LiY9W4O24 in P-1, (010) surface
functional: DFT (r2SCAN)
remark: perhaps lowered by a distortion
surface energy: 1.26 J/m2